Calculations on an ordered monolayer of the sulfonic acid C8H18O3S (R-SO3H → RSO3* + ½ H2, R = octyl) on bare (110) surface of NiAl with BEEF-vdW on rev-vdW-DF2 geometries (remark: this kind of calculation missed its lab check) yield an optimal packing density in terms of energy per molecule, comparing 3.46 and 4.33 of 3.46 molecules/nm².